DFT results

monoclinic C4HfMoNb2 (space group P2/m, no. 10) | PET-OMat-S (machine-learned potential) | volume per atom 11.4 Å^3/atom